DFT results

Rb<sub>2</sub>Bi<sub>2</sub>O<sub>5</sub> (P1) was studied in PBEsol (remark: doubtful: a reported test of magnetic order or of stability may not show what is said of it), where its incompressibility equals 26 GPa.
The (11-20) face of Y<sub>2</sub>CS (P6<sub>3</sub>/mmc) (3.7 Å thick) was studied in r2SCAN, where its electron affinity equals 1.93 eV.
Ni on the Au site (NiAu) (14-fold site) in CaY<sub>2</sub>Au<sub>3</sub> (P4/mmm) (1 out of 12) was studied in r2SCAN+rVV10, where its substitution energy equals 1.42 eV.
Within HSE06, the (100) surface of YHf2Zr3N6 (C2/m) (13.7 Å film) is found to have a near-Fermi-level density of states (DOS, window half-width ≈ 0.2 eV) of 0.227 states/eV per atom.
Within PBEsol, the (11-20) face of FrLuS<sub>2</sub> (P6<sub>3</sub>/mmc) (7.9 Å thick) is found to have an electron affinity of 1.84 eV.
Within HSE06, Hf<sub>4</sub>RhCu (P4/mmm) is found to have a near-Fermi-level density of states (DOS, window half-width ≈ 0.4 eV) of 0.493 states/eV per atom.
Sb2OSSe (C2/m) was studied in HSE06+D3(BJ), where its calculated widest gap in the density of states around E<sub>F</sub> equals 1.635 eV and its calculated occupied-unoccupied gap equals 1.635 eV.
In2Ga6AsSe7 (P1) (close pair) was studied in PBEsol+D3(BJ) (remark: doubtful: it includes the strain energy of another functional's geometry), where its pairwise interaction energy ΔE<sub>int</sub> (positive = repulsive) equals -0.493 eV.
Within PBEsol, Mg<sub>4</sub>La<sub>2</sub>RhAg (Amm2) is found to have a near-Fermi-level density of states (DOS, window half-width ≈ 0.4 eV) of 0.613 states/eV per atom.
The (010) face of SrAgCrTe<sub>3</sub> (P2<sub>1</sub>/m) (8.4 Å thick) was studied in TASK, where its net spin moment equals 0.50 Bohr magnetons per atom.
NiAgS<sub>4</sub> (P2/c) was studied in BEEF-vdW, where its near-Fermi-level density of states (DOS, window half-width ≈ 0.4 eV) equals 0.591 states/eV per atom.
Rb2KTaNb2O9 (P3m1) was studied in HSE06, where its enthalpy of formation equals -2.58 eV per atom.